Computed values

Zn-doped AlSb (10^19 cm⁻³) grown at 700 °C with an anion share of 0.6
functional: VASP (PBEsol with hybrid band edges)
log10 p (cm^-3): 19.00
EA − EV: 0.0335 eV
μ − μ_sat: -0.248 eV